{"compound": "monoclinic HfGeO4", "space_group": "#12", "method": "LDA", "remark": "doubtful: it includes the strain energy of another functional's geometry", "formation energy [eV per atom]": -2.81}
{"compound": "tetragonal V8Pt", "space_group": "#139", "method": "optB86b-vdW", "remark": "doubtful: it includes the strain energy of another functional's geometry", "formation energy [eV per atom]": -0.21}
{"compound": "VNi", "space_group": "Pm-3m", "method": "PBEsol", "formation energy [eV per atom]": 0.02}
{"compound": "monoclinic Zr4NiPt3Ge4", "space_group": "#6", "method": "SCAN", "remark": "doubtful: it includes the strain energy of another functional's geometry", "formation energy [eV per atom]": -1.14}
{"compound": "Hf2Mo3N4", "space_group": "P-3m1", "method": "rVV10", "remark": "doubtful: it includes the strain energy of another functional's geometry", "formation energy [eV per atom]": -0.85}
{"compound": "monoclinic InCo5S8", "space_group": "#12", "method": "MACE-MPA-0 (machine-learned potential)", "formation energy [eV per atom]": -0.38}
{"compound": "trigonal CoAu2CuSn4", "space_group": "#156", "method": "AM05", "remark": "doubtful: it includes the strain energy of another functional's geometry", "formation energy [eV per atom]": -0.15}
{"compound": "monoclinic PdCo3SiGe3", "space_group": "#8", "method": "HSE06", "formation energy [eV per atom]": -0.07}
{"compound": "tetragonal CaZr2Mo", "space_group": "#123", "method": "RPA@r²SCAN", "formation energy [eV per atom]": 0.19}
{"compound": "KSmO2", "space_group": "R-3m", "method": "MACE-MPA-0 (machine-learned potential)", "formation energy [eV per atom]": -2.80}
{"compound": "tetragonal Y5AgIn4", "space_group": "#123", "method": "TPSS", "remark": "doubtful: it includes the strain energy of another functional's geometry", "formation energy [eV per atom]": -0.50}
{"compound": "cubic Co3GaC", "space_group": "#221", "method": "RPA@r²SCAN", "formation energy [eV per atom]": 0.00}
{"compound": "cubic CsCoO2", "space_group": "#227", "method": "HSE06", "remark": "doubtful: it includes the strain energy of another functional's geometry", "formation energy [eV per atom]": -1.26}
{"compound": "fluorite-type SiO2", "space_group": "Fm-3m", "method": "HSE06", "formation energy [eV per atom]": -1.55, "observed": "SiO2 (phase not stated): formation enthalpy = -910.9 kJ/mol (298.15 K, solid)"}
{"compound": "tetragonal AuSnBi", "space_group": "#107", "method": "LDA", "formation energy [eV per atom]": 0.02}
{"compound": "tetragonal AuBF5", "space_group": "#85", "method": "r²SCAN+D3(BJ)", "formation energy [eV per atom]": -2.10}